Simulation summary

Crystal	Symmetry	Case	Method	Frequency below which heat is carried (50%) [cm-1]	Frequency below which heat is carried (90%) [cm-1]
Ba3SeS2	P-3m1	600 K	r2SCAN+rVV10	45	89
Ca2ZnBiN	P4/mmm	600 K	r2SCAN	59	197
BaMo2O4(PO4)2	P2_1/c	300 K	r2SCAN	52	245
AgPd2(PO4)2	Fddd	600 K	r2SCAN	50	173
LaBS3	Pna2_1	300 K	r2SCAN	41	101
CaYRh2Zn	Imm2	at 600 K	r2SCAN	55	114
U2ZrS5	Pnma	300 K	r2SCAN	37	102
AgInSbSe4	Imma	at 300 K	r2SCAN+rVV10	23	90